First-principles data

Within DD-r2SCANH, SiS2 in P21/c is found to have a computed energy band gap of 4.88 eV.
Fe5Co6Ga in Immm, orthorhombic was studied in r2SCAN, where its atomic volume equals 11.5 Å^3/atom.
Within r2SCAN, Ca2Ta4C5 in P-3m1 is found to have a bulk modulus of 146 GPa.
MgW6O12 in R-3, rhombohedral (ion: O, by: vacancy, directions: 1) was studied in a search for hops corrected in HSE06 (with a learned potential, which alone relaxed some or all structures) (remark: here with no correction for the supercell's size), where its Em(V_O) along the lowest-barrier path (HSE06) equals 1.59 eV.
the Pt3Al(101) surface in P4/mbm, tetragonal was studied in RPBE, where its DFT-RPBE adsorption energy E_ads of H equals -0.45 eV, its E_ads of OH (RPBE) equals 0.00 eV and its RPBE adsorption energy difference ΔE_H − ΔE_OH equals -0.45 eV.
Within r2SCAN, CaPa2CO4 in R-3m, rhombohedral is found to have a bulk modulus of 153 GPa.
the Be4BCl3F8(111) surface in Amm2, orthorhombic was studied in r2SCAN, where its γ_surf equals 0.42 J/m^2.
Within r2SCAN, Yb2Pa2O7 in Fd-3m is found to have an atomic volume of 14.5 Å^3/atom.
Within r2SCAN+rVV10, γ-InSe in R3m, rhombohedral is found to have an atomic volume of 29.4 Å^3/atom.
Within r2SCAN+U, Be2NiAl2GeO8 in P21/c, monoclinic is found to have a magnetic moment per atom of 0.00 μB per atom.
Within r2SCAN+rVV10, the (010) surface of In4SbAsP2 in Pc is found to have a valence band maximum below the vacuum level of 5.03 eV.
Bi2MgS4 in Fd-3m, cubic was studied in r2SCAN+rVV10, where its bulk modulus equals 63 GPa.